Simulation summary

[SevenNet-0 (machine-learned potential)] CaTiPb2O6 in F-43m: ΔEf = -1.93 eV per atom
[r2SCAN+rVV10] triclinic PdS6Br2 in P-1, #2: mh* (harmonic average over directions) = 1.285 m_e
[PBEsol] orthorhombic Co3Ru4Mo in Cmm2, #35: net spin moment = 0.18 μB/atom
[r2SCAN] tetragonal Au3AsS4 in I-42m, #121: density of states N(E) averaged over approximately EF ± 0.2 eV = 0.096 states/eV per atom
[GFN1-xTB (tight binding)] monoclinic Ga4SbAs3 in Cm, #8, +3% uniaxial deformation along [001], cell otherwise fixed: total energy per atom referenced to zero strain = 6.473 meV per atom, stress along the uniaxial loading direction (positive for tension) = 2.663 GPa
[SG4] orthorhombic Sn3GeO8 in C222, #21: electron effective mass m* = 0.23 m_e
[MS-B86bl] triclinic SnCaCs2O4 in P-1, #2, P-1 ordered phase (remark: doubtful: it includes the strain energy of another functional's geometry): ΔEf = -1.66 eV per atom
[HSE06+D3] C6H4F8N2O6 in P-1: maximum distance from O to its first-shell neighbors = 1.424 Å